Calculated properties

When an O atom (bonded to 2 In and 2 Ga at 1.85 to 2.34 Å) in amorphous InGaO_x (In/Ga = 2/1) (quenched structure 6, no defects) is calculated with HSE06 on r2SCAN geometries (remark: such values missed their lab check; a learned potential made the glass), the quadrupole coupling C_Q of ¹⁷O is 3.64 MHz.
We ran DFT-r2SCAN on O diffusion along the coincidence interface of Ir(111) with O-terminated α-quartz SiO2(0001) (coincidence-site match of 13:4 surface cells, θ = 13.9°, SiO₂ strain -0.4%, -0.4%) (remark: this method missed its lab check; an idealized interface; metastable, as the host can rebuild around the defect; may depend on the cell's width) and found that its activation energy including any defect formation (along [-101]) is 1.51 eV, its activation energy including any defect formation (along [1-21]) is 1.51 eV, its activation energy in the easiest direction minus the bulk's is -1.35 eV and its activation energy in the easiest direction minus the bulk's, plus the segregation energy is -4.27 eV.
When Rh-on-Rh(211) thermal ALD (precursor: Rh(COD)(acac), reactant: NH₃) (doses: 10 Pa for 2 s then 100 Pa for 10 s, with 5 s purges, acac: acetylacetonate, cod: 1,5-cyclooctadiene) is calculated with a mean-field microkinetic model on optB88-vdW//rev-vdW-DF2 (worse than guessing on published processes) (remark: this model missed its lab check; every site acts as a step edge in the model; the precursor already loosens a ligand as it lands; the model has no sink for the precursor's carbon, so any that stays limits growth), the lowest temperature of the ALD window (scanned from 50 to 400 °C) is 375 °C.
We ran r2SCAN+rVV10 on the band of the antisymmetric Zr-N stretch of N bonded to two C and Zr (mixed with the rock of CH3 bonded to N; one mode per cell) at the reacting site after the step Hf-O-H* + Zr(NMe2)4 → Hf-O-Zr(NMe2)3* + HNMe2 (earlier: HfCl4 binds at O-H and loses Cl as HCl, then H2O replaces the grafted group's Cl with OH, releasing HCl (three times)) on OH-terminated α-cristobalite SiO₂(101) with 4.9 single Si-OH groups per nm² (simulation cell of 1.6 nm²) (remark: not checked against measurements; the product may have lower forms) and found that its infrared intensity (per cell, field normal to the surface) is 2.2 km/mol.
When Ta replacing Al at the Σ9 (221) symmetric tilt boundary about [1-10] in CsCl-type NiAl (on the Al site under the strongest compression, 1 solute/0.74 nm²) is calculated with DFT-r2SCAN (remark: not checked against measurements), the segregation energy from a substitutional site in bulk NiAl (negative if bound) is -0.51 eV.
When one NO molecule in OSG (SiCOH) with one methyl group per Si atom (modeled as Si₂₂C₂₂O₃₃H₆₆) (at the TS, bottleneck of one cell, d(center–nearest atom) = 1.91 Å in the unperturbed host, guest–host d_min = 2.50 Å for O···H) is calculated with r2SCAN+rVV10 (remark: the glass is a bond-switching model; the search can miss sites where the gas takes an electron or reacts; the top is approximate, as no saddle converged), the harmonic wavenumber of the guest with the glass held still (highest mode) is 1990 cm-1, the harmonic wavenumber of the guest with the glass held still (2nd highest mode) is 160 cm-1, the harmonic wavenumber of the guest with the glass held still (3rd highest mode) is 140 cm-1, the harmonic wavenumber of the guest with the glass held still (4th highest mode) is 110 cm-1 and the harmonic wavenumber of the guest with the glass held still (5th highest mode) is 70 cm-1.
We ran DFT-r2SCAN on a Zn atom (bonded to 4 O and 1 H; to 4 O without the defect; 1.75 Å from the defect) at interstitial H (charge -1; as H on metal; nearest metals Ga at 1.7 Å, Zn at 1.8 Å, Ga at 2.2 Å, Zn at 3.0 Å and Ga at 3.1 Å) in amorphous GaZnO_x (Ga/Zn = 2/1) (remark: such values missed their lab check; a learned potential made the glass; usually not the lowest form at this charge) and found that its quadrupole coupling C_Q of ⁶⁷Zn is -9.2 MHz and its field-gradient asymmetry η is 0.46.
We ran DFT-r2SCAN on nitrogen in place of oxygen close to where SiO₂ meets the polar surfaces of the 4H polytype of SiC (0.9 Å into a-SiO₂ from interface 1, SiO₂/4H-SiC(0001) (Si face), 2 Si neighbors) (remark: one site in one model; the same calculation in HSE06 missed its lab check) and found that its transition level above valence band of 4H-SiC (0/-1) is 0.70 eV.
When P migration by the interstitial mechanism in PtAl2 in Fm-3m (at rest P takes a site of Pt and pushes that atom out, at the highest saddle for diffusion in three dimensions, P next to 4 Al and 3 Pt, host Al displaced off the lattice sites) is calculated with DFT-r2SCAN, the shortest P-Al distance is 2.30 Å, the shortest P-Pt distance is 2.36 Å and the distance of P from the nearest ideal Al site (a vacated one) is 1.23 Å.
We ran r2SCAN+rVV10 on the band of the C-C stretch of CH3 bonded to C (mixed with the rock of CH3 bonded to C; the higher in wavenumber of 2 such; 2 modes per cell) at the reacting site after the step O-H* + Hf(NEtMe)4 → O-Hf(NEtMe)3* + HNEtMe on Si(100)-(2×1) with coadsorbed OH and H (one pair per dimer, all OH along one edge of the dimer row) (simulation cell of 1.2 nm²) (remark: the product may have lower forms) and found that its mean length of the stretching bonds is 1.524 Å, its Cartesian force constant between the bond's two atoms (along the bond) is 17.6 eV/Å² and its share of the named motion in the band is 32 %.
When the surface reaction H₂O* + I* ⟶ HI* + OH* on the Co/Si-terminated CoSi₂(110) slab is calculated with optB88-vdW//rev-vdW-DF2 (remark: the same calculation in rev-vdW-DF2 missed its lab check), the activation barrier from the separately adsorbed reactants is 0.55 eV.
We ran DD-PBE0 on interstitially incorporated H in amorphous In–Ga–Sn–Zn–O (atomic ratio In:Ga:Sn:Zn = 2:1:1:2) (145-atom model no. 2) (remark: a learned potential made the glass; not checked against measurements) and found that its transition level below conduction band (+1/-1, between each charge's most stable site, counting only the hydride at -1) is -0.91 eV and its transition level below conduction band (+1/-1, between each charge's most stable site) is -0.44 eV.
When a Bi_Ge center in quartz-type GeO₂ (chemical potentials referenced to the elemental phases) is calculated with rev-vdW-DF2 with HSE06 band edges (remark: not converged with the cell's size; not checked against measurements), the formation energy with Fermi level in mid gap is 3.20 eV and the most stable charge with Fermi level in mid gap is 0.00 e.
When an O vacancy with 2 N in place of 2 O beside it (charge +5; spin moment 1 μB; 4.0 Å into the amorphous InGaZnO4 from the interface; nearest its centre are N at 1.0 Å, N at 1.0 Å and O at 2.6 Å) in a stack of model 2 of an amorphous SiO₂ film on amorphous InGaZnO₄ is calculated with PBEsol on HSE06 geometries (remark: atoms' shifts narrowly missed their lab check; one small model of the interface; includes a wider rearrangement of the stack; an unsure alignment; atoms move off their sites; the defect has rebonded away from its first site), the initial-state Ga 2p binding-energy shift caused by the defect (one atom 3.3 Å from the defect's centre, the lower in value of 2 sorts there) is 0.48 eV, the initial-state Ga 2p binding-energy shift caused by the defect (one atom 3.3 Å from the defect's centre, the higher in value of 2 sorts there) is 0.88 eV, the initial-state O 1s binding-energy shift caused by the defect (one atom 3.3 Å from the defect's centre) is 0.70 eV, the initial-state Zn 2p binding-energy shift caused by the defect (one atom 3.6 Å from the defect's centre) is 0.93 eV, the initial-state O 1s binding-energy shift caused by the defect (mean over 2 atoms 3.7 Å from the defect's centre) is 1.00 eV and the initial-state Zn 2p binding-energy shift caused by the defect (one atom 3.7 Å from the defect's centre) is 0.97 eV.
When a Nb_Mo center in MoN in Pnma is calculated with DFT-r2SCAN (remark: not checked against measurements; the perfect host can distort, which makes this less sure), the solution energy (against bulk Nb and bulk Mo) is -1.25 eV.
When an ordered monolayer of the phosphonic acid C12H27O3P (R-PO(OH)2 → RPO3H* + ½ H2, R = dodecyl) on bare WC(0001), ending in W is calculated with rev-vdW-DF2 (remark: not checked against measurements; a small difference, which magnifies errors), the reaction energy per added molecule (on going from 3.42 to 3.90 per nm², negative if favourable) is -4.5 eV and the reaction energy per added molecule (on going from 3.90 to 4.55 per nm², negative if favourable) is -5.1 eV.
We ran rev-vdW-DF2 with HSE06 band edges on interstitial Pd in Aurivillius-phase SrBi2Ta2O9 in Cmc21 (with the pure elements as reservoirs) (remark: a lower state may be missing; not checked against measurements) and found that its formation energy with Fermi level in mid gap is 1.48 eV and its most stable charge with Fermi level in mid gap is 2 e.
When Tl-doped InSb (F-43m, 4.5×10²⁰ cm⁻³, 3.12% of In sites substituted) (neutral dopant repeated periodically, cell clamped at the dopant-free r2SCAN+rVV10 lattice, SO coupling ignored) is calculated with LAK on r2SCAN geometries (remark: not checked against measurements), the number of free carriers per dopant in the host's bands is 0.00.
We ran DFT-HSE06 on Zn-on-Al substitutional defect near the amorphous Al₂O₃/amorphous InGaZnO₄ heterointerface (2.0 Å from interface 2 in a-Al₂O₃, coordinated by 4 O) (remark: one site in one model; this method missed its lab check) and found that its isotropic O-17 hyperfine coupling of the atom with the most spin (charge state 0) is -48.4 MHz.
When an isolated Mn adatom on strained Al(111) (in-plane ε_xx = ε_yy = −1.5%) is calculated with DFT-PBEsol (remark: not checked against measurements), the hopping diffusion barrier in the easiest direction is 0.038 eV.
We ran DD-r2SCAN on the Hᵢ–S_C complex in diamond (C) (ground-state configuration in each charge state) and found that its transition level above valence band (0/-1) is 5.48 eV, its pressure coefficient of the transition level's height above the valence band (0/-1) is 6 meV/GPa and its pressure coefficient of the transition level's depth below the conduction band (0/-1) is -1 meV/GPa.
We ran DD-PBE0 on F on O's site in amorphous In-Ga-Zn oxide (In:Ga:Zn = 1:1:2) (at an O site originally bonded to Ga at 1.83 Å, Zn at 1.95 Å, Zn at 1.97 Å, Zn at 2.05 Å) (remark: a learned potential made the glass; not checked against measurements; one site in one model) and found that its Fermi level, counted upwards from the conduction band minimum, at which the ion takes two electrons and parts into a neutral O vacancy and a distant ion (charge +1) is -0.09 eV.
We ran r2SCAN+rVV10 on the band of the O-H stretch of OH bonded to Ga and Mo (one mode per cell) at the reacting site after the step O-H* + MoO2Cl2 → O-MoO2Cl* + HCl on amorphous InGaZnO4 with 6.9 OH per nm² (1.2 nm² cell) (remark: such values missed their lab check in r2SCAN+rVV10; one small patch, and a learned potential made the glass; the product may have lower forms) and found that its harmonic wavenumber is 3783 cm-1, its anharmonic wavenumber (Morse estimate) is 3595 cm-1 and its harmonic wavenumber with D in place of H is 2754 cm-1.
We ran DFT-r2SCAN on La substituting for Hf at the (101) twin boundary in monoclinic HfO₂ (substituting on the most compressed Hf site, charge -1, one solute atom per 0.82 nm²) (remark: not checked against measurements; no finite-size charge correction) and found that its segregation energy from a substitutional site in bulk HfO2 (negative if bound) is -0.25 eV.